Simulation summary

When ordered KAuSe0.5S1.5 [Amm2, orthorhombic] is calculated with TASK, the electron effective mass m* is 0.77 m₀. When Sr5Bi2O2 [P4/mmm, tetragonal] is calculated with mBEEF, the electron effective mass m* is 0.20 m₀. We ran r2SCAN on HfTi2SiO8 [Cmm2, orthorhombic] and found that its electron effective mass m* is 1.43 m₀. When AlB2PAs2 [Imm2, orthorhombic] is calculated with PBEsol, the electron effective mass m* is 0.34 m₀. We ran PBEsol+D3 on MgCd3Zn2Se6 [P3m1, trigonal] and found that its electron effective mass m* is 0.08 m₀. When CsScO2 [R-3m, rhombohedral] is calculated with PBEsol, the electron effective mass m* is 0.42 m₀. When RbLiCdTe2 [I-4m2, tetragonal] is calculated with PBEsol, the electron effective mass m* is 0.15 m₀.